Compound & System & Method & Remark & Net spin moment (charge state +1) [μB] & Length of the Si atom's shortest bond, to C (charge state +1) [Å] & Intrinsic atomic orbital (IAO) charge of the Si atom (charge state +1) [e] \\
\hline
Si dangling bond back-bonded to three C atoms near the SiO$_{2}$/4H-SiC(11$\bar{2}$0) interface & 0.8 Å into the 4H-SiC from interface 2 & HSE06 & one site in one model & 0.00 & 1.79 & 1.18 \\